First-principles data

Task: estimate the r2SCAN result for the Ge(S) defect in chalcopyrite CuInS2 (1 of 16 replaced).
Answer: length of lattice vector a 5.530 Å, cell parameter along the c axis 11.19 Å, avg. dopant–NN distance (4 neighbors) 2.514 Å and ΔV/V (per-atom volumes) 0.832 %